Calculated properties

AuAsO4 (space group I-4) by r²SCAN => centre wavenumber of the strongest Raman band 458 cm-1, percent area of the most intense Raman band 67, Raman efficiency (strongest line) 1100 ×10⁻⁹ per cm per sr, Raman efficiency summed over all modes 1700 ×10⁻⁹ per cm per sr, mean optical dielectric constant 4.63
Mg4ZnSe5 (space group R3m) by r2SCAN+rVV10 => volume per atom 25 Å^3/atom
Hf2TiPd4As4 (space group Pm), electrons by HSE06 with spin–orbit coupling => thermoelectric power at 900 K and a carrier density of 1e+18 cm⁻³ 13 μV/K, thermoelectric power at 900 K and a carrier density of 1e+19 cm⁻³ 12 μV/K, thermoelectric power at 900 K and a carrier density of 1e+20 cm⁻³ 2 μV/K, thermoelectric power at 900 K and a carrier density of 1e+21 cm⁻³ -48 μV/K
Na2SnTeO6 (space group P21/c), electrons by r2SCAN with spin–orbit coupling => thermoelectric power at 900 K and a carrier density of 1e+18 cm⁻³ -546 μV/K, thermoelectric power at 900 K and a carrier density of 1e+19 cm⁻³ -349 μV/K, thermoelectric power at 900 K and a carrier density of 1e+20 cm⁻³ -166 μV/K
GeSeS (space group Pmm2) by r2SCAN+rVV10 (remark: without LO-TO splitting) => highest optical phonon frequency at Γ 416 cm-1
Mo2YCsO8 (space group P2/c), positive charge carriers (holes) by HSE06 with spin–orbit coupling => thermoelectric power at 900 K and a carrier density of 1e+18 cm⁻³ 820 μV/K, thermoelectric power at 900 K and a carrier density of 1e+19 cm⁻³ 621 μV/K, thermoelectric power at 900 K and a carrier density of 1e+20 cm⁻³ 423 μV/K, thermoelectric power at 900 K and a carrier density of 1e+21 cm⁻³ 222 μV/K
GaScCu2O4 (space group P-3m1), at T = 600 K by r²SCAN => phonon frequency below which 50% of the heat is carried 94 cm-1, phonon frequency below which 90% of the heat is carried 287 cm-1
La3AlS6 (space group Cmc21), at 600 K by r2SCAN+rVV10 => median phonon MFP for thermal transport 38 nm, median velocity of the phonons responsible for heat conduction 2.3 km s⁻¹, median relaxation time of heat-carrying phonons 14 ps